First-principles data

We ran GGA-PBEsol on La2Pd4Sb2AsP (space group P-4m2) (1/1 superlattice) and found that its formation energy is -0.98 eV/atom.

When ordered Al0.5In0.5Se (space group Pmmm) (3/3 superlattice) is calculated with MACE-MPA-0 (machine-learned potential), the formation energy is -0.51 eV/atom.

We ran HSE on Ba3PtAu8 (space group R-3m) and found that its formation energy is -0.52 eV/atom.

When LaRuIrAsSi (space group P4mm) (1 + 1 superlattice) is calculated with GGA-PBEsol, the formation energy is -0.89 eV/atom.

When CsAuHgTeSe (space group Pmma) (2/2 superlattice) is calculated with GGA-PBEsol, the formation energy is -0.46 eV/atom.

When Hf3Zr3Pt4Ni2 (space group P-1) (2/2 superlattice) is calculated with LDA (remark: doubtful: it includes the strain energy of another functional's geometry), the formation energy is -0.89 eV/atom.

When SnGeSi2C2 (space group Pmm2) (2/2 superlattice) is calculated with vdW-DF2, the formation energy is 0.57 eV/atom.

We ran optB86b-vdW on CdHgOTe (space group P-4) (2/2 superlattice) (remark: doubtful: it includes the strain energy of another functional's geometry) and found that its formation energy is -0.41 eV/atom.

When IrGaSi (space group P2/m) (1/1 superlattice) is calculated with PET-OMAD-S (machine-learned potential), the formation energy is -0.47 eV/atom.

When Mg2Ag2AsP (space group P4mm) (3 + 3 superlattice) is calculated with r2SCAN+D3(BJ), the formation energy is -0.35 eV/atom.

We ran r²SCAN on Pd5Sn (space group Cmmm) and found that its formation energy is -0.35 eV/atom.

When ordered Ti3Te0.5S0.5 (space group Amm2) (1/1 superlattice) is calculated with r2SCAN+SOC, the formation energy is -0.62 eV/atom.